Calculated properties

Calculations on Bi-IV (Cmce) (+1.8% shear strain between [010] and [100]) with DFT (PBE) yield an energy relative to the unstrained cell of 0.561 meV/atom and a shear stress of 0.270 GPa.

With DFT-LDA, we obtain for Na3LiCl3I (R3m) (+2% biaxial strain in the (0001) plane, other dimensions held) an energy relative to the unstrained cell of 3.576 meV/atom and a mean in-plane stress, positive in tension of 1.249 GPa.

With DFT (PBEsol), we obtain for zinc-blende aluminium phosphide ((001) plane strained biaxially by +2%, remaining dimensions unchanged) an energy relative to the unstrained cell of 9.513 meV/atom and a mean in-plane stress, positive in tension of 3.580 GPa.

With DFT (PBEsol), we obtain for a freestanding sheet of Hf1 S1 Se1 (isotropic in-plane strain of +2%) an energy relative to the unstrained cell of 8.283 meV/atom and a mean in-plane stress, positive in tension of 1.718 N/m.

Calculations on monoclinic Al3 Ga1 In2 P6 (Cm, monoclinic) (+2% [010] uniaxial strain, lateral dimensions fixed) with DFT (PBEsol) yield an energy relative to the unstrained cell of 3.684 meV/atom and a uniaxial stress, positive in tension of 2.706 GPa.

With CHGNet 0.3.0 (machine-learned potential), we obtain for a freestanding sheet of WTe2 (tungsten telluride) (isotropic in-plane strain of -0.8%) an energy relative to the unstrained cell of 1.016 meV/atom and a mean in-plane stress, positive in tension of -0.610 N/m.

With DFT (PBE), we obtain for rhombohedral In5 P1 Sb4 (R3m, rhombohedral) (applied [0001]–[1-100] shear of +4.5%) an energy relative to the unstrained cell of 3.840 meV/atom and a shear stress of 0.784 GPa.

Calculations on monoclinic MoP2 (molybdenum diphosphide) (C2/m, monoclinic) (+2% [010] uniaxial strain, lateral dimensions fixed) with MACE-MPA-0 (machine-learned potential) yield an energy relative to the unstrained cell of 4.987 meV/atom and a uniaxial stress, positive in tension of 5.322 GPa.

With GFN1-xTB (tight binding), we obtain for C (Fd-3m) (-1.5% uniaxial strain along [110]) an energy relative to the unstrained cell of 4.809 meV/atom and a uniaxial stress, positive in tension of -18.64 GPa.

Calculations on cubic Sr2ZnMoO6 (+2% [001] uniaxial strain, lateral dimensions fixed) with CHGNet 0.3.0+D3(BJ) (machine-learned potential) yield an energy relative to the unstrained cell of 2.523 meV/atom and a uniaxial stress, positive in tension of 3.148 GPa.

Calculations on BaSrHf2O6 (P4/mmm) (-3% biaxial strain in the (110) plane) with PET-OMAD-S (machine-learned potential) yield an energy relative to the unstrained cell of 27.61 meV/atom and a mean in-plane stress, positive in tension of -11.09 GPa.

With MACE-MPA-0 (machine-learned potential), we obtain for rhombohedral Mn3 O7 Zn1 (R-3, rhombohedral) (biaxial ε∥ = -2%, (0001) plane) an energy relative to the unstrained cell of 9.940 meV/atom and a mean in-plane stress, positive in tension of -6.993 GPa.

Calculations on rhombohedral As2 Mo2 O1 (R-3m, rhombohedral) (uniaxially strained by +3% along [0001]) with PET-MAD-S 1.6 (machine-learned potential) yield an energy relative to the unstrained cell of 7.856 meV/atom and a uniaxial stress, positive in tension of 3.719 GPa.

With DFT (PBEsol), we obtain for monoclinic Ge1 N4 Sn2 (P21/m, monoclinic) (uniaxially strained by +2% along [001]) an energy relative to the unstrained cell of 2.132 meV/atom and a uniaxial stress, positive in tension of 2.337 GPa.

Calculations on monoclinic O20 Ru1 Ti1 V4 W2 (Pm, monoclinic) (uniaxially strained by +2.4% along [001]) with DFT (PBE) yield an energy relative to the unstrained cell of 2.697 meV/atom and a uniaxial stress, positive in tension of 2.333 GPa.

With PET-MAD-S 1.6 (machine-learned potential), we obtain for monoclinic Mo5 N8 W3 (Cm, monoclinic) (biaxial ε∥ = -2%, (001) plane) an energy relative to the unstrained cell of 11.73 meV/atom and a mean in-plane stress, positive in tension of -9.728 GPa.

With CHGNet 0.3.0 (machine-learned potential), we obtain for trigonal As2 Cu2 Sr1 (P-3m1, trigonal) (biaxial ε∥ = -2.4%, (0001) plane) an energy relative to the unstrained cell of 3.453 meV/atom and a mean in-plane stress, positive in tension of -0.935 GPa.

Calculations on Ag3Cu3Sn2 (Pmm2) (-3% biaxial strain in the (001) plane, other dimensions held) with PET-OMat-S (machine-learned potential) yield an energy relative to the unstrained cell of 20.34 meV/atom and a mean in-plane stress, positive in tension of -6.995 GPa.

Calculations on monoclinic Mg5 O6 Zn1 (C2/m, monoclinic) ((001) plane strained biaxially by +2%, remaining dimensions unchanged) with SevenNet-0 (machine-learned potential) yield an energy relative to the unstrained cell of 8.318 meV/atom and a mean in-plane stress, positive in tension of 6.687 GPa.

With rigid-ion Morse (force field), we obtain for tetragonal O9 Sr3 Ti2 Zr1 (P4/mmm, tetragonal) (biaxial ε∥ = +3%, (001) plane) an energy relative to the unstrained cell of 22.11 meV/atom and a mean in-plane stress, positive in tension of 8.559 GPa.

Calculations on tetragonal Co3 Fe1 Ni3 Pt1 (P-4m2, tetragonal) (+1.6% [001] uniaxial strain, lateral dimensions fixed) with MACE-MPA-0 (machine-learned potential) yield an energy relative to the unstrained cell of 2.642 meV/atom and a uniaxial stress, positive in tension of 4.424 GPa.

Calculations on monoclinic Al1 Ga1 Li2 O4 (C2/m, monoclinic) (biaxial ε∥ = +3%, (001) plane) with DFT (PBEsol) yield an energy relative to the unstrained cell of 11.42 meV/atom and a mean in-plane stress, positive in tension of 6.683 GPa.

Calculations on orthorhombic S4 Sn1 Sr2 (Ama2, orthorhombic) (uniaxially strained by -1% along [100]) with PET-OMAD-S (machine-learned potential) yield an energy relative to the unstrained cell of 0.309 meV/atom and a uniaxial stress, positive in tension of -0.367 GPa.

Calculations on trigonal As1 Bi1 Ga2 (P3m1, trigonal) (+2% [1-100] uniaxial strain, lateral dimensions fixed) with DFT (PBE) yield an energy relative to the unstrained cell of 2.505 meV/atom and a uniaxial stress, positive in tension of 1.474 GPa.

With EAM (force field), we obtain for orthorhombic Mo1 W1 (Pmmm, orthorhombic) (biaxial ε∥ = -1.5%, (100) plane) an energy relative to the unstrained cell of 11.98 meV/atom and a mean in-plane stress, positive in tension of -8.085 GPa.

With DFT (r2SCAN), we obtain for GaN (gallium(III) nitride) (biaxial ε∥ = +1%, (0001) plane) an energy relative to the unstrained cell of 3.234 meV/atom and a mean in-plane stress, positive in tension of 4.446 GPa.

Calculations on rhombohedral Ge1 Se1 Sn3 Te3 (R3m, rhombohedral) ((0001) plane strained biaxially by -3%, remaining dimensions unchanged) with PET-OMat-S (machine-learned potential) yield an energy relative to the unstrained cell of 12.39 meV/atom and a mean in-plane stress, positive in tension of -2.235 GPa.

With PET-MAD-S 1.6 (machine-learned potential), we obtain for orthorhombic Pt1 Sn4 (Ccce, orthorhombic) (uniaxially strained by +1.5% along [001]) an energy relative to the unstrained cell of 1.221 meV/atom and a uniaxial stress, positive in tension of 1.139 GPa.

Calculations on LiGaMo2O8 (P-1) (-2.4% biaxial strain in the (010) plane) with DFT (r2SCAN) yield an energy relative to the unstrained cell of 5.056 meV/atom and a mean in-plane stress, positive in tension of -2.462 GPa.

With DFT (PBE), we obtain for thortveitite-type magnesium diarsenate (biaxial ε∥ = -2%, (001) plane) an energy relative to the unstrained cell of 4.776 meV/atom and a mean in-plane stress, positive in tension of -2.921 GPa.

With SevenNet-0 (machine-learned potential), we obtain for monoclinic Mo2 N3 W1 (C2/m, monoclinic) (uniaxially strained by +1.2% along [001]) an energy relative to the unstrained cell of 3.222 meV/atom and a uniaxial stress, positive in tension of 8.434 GPa.

With MACE-MPA-0 (machine-learned potential), we obtain for tetragonal TlTe (thallium monotelluride) (I4/mcm, tetragonal) (biaxial ε∥ = -2%, (100) plane) an energy relative to the unstrained cell of 2.766 meV/atom and a mean in-plane stress, positive in tension of -0.592 GPa.